freestanding (110)-oriented film of rocksalt GaN (Fm-3m, 7 cation layers thick), unpassivated | r2SCAN on r2SCAN+rVV10 geometries (remark: not checked against measurements) | energy of the crystal that it was cut from relative to the bulk wurtzite (P63mc) phase: 929.5 meV per cation
amorphous oxide with a metal composition of In:Ga:Zn = 1:3:2, O atom (bonded to 1 In and 2 Ga; 3.12 Å from the defect) at an O vacancy (charge +2; the missing O was bonded to 2 In and 2 Zn; nearest metals In at 2.0 Å, In at 2.2 Å, Zn at 2.7 Å, Zn at 3.2 Å and Zn at 3.7 Å) | r2SCAN meta-GGA (remark: not checked against measurements; a learned potential made the glass; without the cell's charged background, about 0.2 eV higher per unit of positive charge; with the core hole its sign may differ) | initial-state oxygen 1s core-electron binding energy minus its mean value in the film without defects: 0.35 eV | O 1s BE shift (initial state only, same atom, defective minus pristine): 0.24 eV
IrF5 adsorbate on IrSi(011) with Si termination, indexed with axes b < a < c | detailed balance with unit sticking on r2SCAN+rVV10//rev-vdW-DF2 (remark: the same calculation in rev-vdW-DF2 missed its lab check on binding energies; some starts fell apart, so it may be short-lived) | lg(k_des/s⁻¹) at T = 200 °C: -48.5 | lg(k_des/s⁻¹) at T = 300 °C: -36.8 | lg(k_des/s⁻¹) at T = 400 °C: -28.6
pair of neutral N and In atoms in vacuum, spin treatment: unrestricted, state: lowest found | scalar-relativistic r2SCAN | expectation value of S² at a separation of 1 Å: 0.00 | expectation value of S² at a separation of 1.1 Å: 0.00 | expectation value of S² at a separation of 1.2 Å: 0.00 | expectation value of S² at a separation of 1.3 Å: 0.00 | expectation value of S² at a separation of 1.4 Å: 0.00 | expectation value of S² at a separation of 1.5 Å: 0.00
cleavage of Ni(CH2CHCH2)(CH2CHCH)* into Ni(CH2CHCH2)* and CH2CHCH* on δ-Ni2Si(100) terminated by Ni (axis convention b < a < c) | rev-vdW-DF2 (remark: the saddle has no imaginary mode on a rigid slab) | Ni–C distance in the transition state, breaking bond: 3.27 Å | net QTAIM charge on the adsorbate in the transition state: -1.11 e | E_ZPE(TS) − E_ZPE(IS): 0.02 eV
3C polytype of SiC (F-43m) with bismuth substituting for 6.25% of the carbon at a dopant density of 3.0×10²¹ cm⁻³, neutral dopants on a regular lattice, r2SCAN cell of the dopant-free crystal, SOC off | LAK on r2SCAN geometries (remark: not checked against measurements) | ΔEC on doping (host-core aligned): -0.352 eV | spectral weight PKm(k) of the conduction band edge state: 93 % | Bi character of the CBM: 5.9 %
hexagonal wurtzite GaN with a cation-site Be fraction of 2.08% and an anion-site O fraction of 2.08%, 0 GPa, Ga47BeN47O quasirandom supercell, single configuration | HSE06 on r2SCAN+rVV10 geometries (remark: this method missed its lab check) | calculated bandgap (counting any defect levels): 3.29 eV
gaseous Mo(MeCp)(CO)2, name: dicarbonyl(methylcyclopentadienyl)molybdenum | B2GP-PLYP-D3(BJ)//ωB97X-D3(BJ) | vertical ionisation energy (VIE): 7.13 eV
B at the Σ3 (110) twist grain boundary in bcc Mo, one solute atom per 0.84 nm² | r2SCAN meta-GGA (remark: only its sign was checked against measurements) | solute-induced change in the work of separation per solute atom in the Rice-Wang model, lowest-energy site on either fracture surface (negative = embrittling): -0.45 eV | segregation-induced change in ideal work of fracture per unit area, solute at its most stable site on either fracture surface: -0.09 J m⁻²
antipolar orthorhombic (Pbca) HfO2 with Ce on 12.5% of the cation sites, stress-free, one quasi-random Hf28Ce4O64 cell | HSE06 on r2SCAN+rVV10 geometries (remark: not checked against measurements) | energy above the polar orthorhombic phase (Pca2_1): -3.3 meV per formula unit
a-SiO2 with a surface OH coverage of 4.1 per nm², reaction O-H* + MoCl5 → O-MoCl4* + HCl, lateral cell area: 1.45 nm² | optB88-vdW//r2SCAN+rVV10 (remark: r2SCAN+rVV10 missed its lab check on barriers; a lower path may exist; one patch of a glass that a learned potential made; the slab has a lower form) | energy barrier with respect to the adsorbed state: 0.56 eV | ETS relative to the separated reactants: -0.62 eV
wurtzite CdS (P63mc), Na on Cd's site | r2SCAN+rVV10 with HSE06 band edges (remark: this method missed its lab check) | maximum stable charge state, q_max: 1 e | minimum stable charge state: -1 e